Simulation summary

Task: estimate the PBEsol result for ThOF2 (space group Pmmn).
Answer: softest optical mode frequency at q = 0 (negative if unstable) 29.02 cm^-1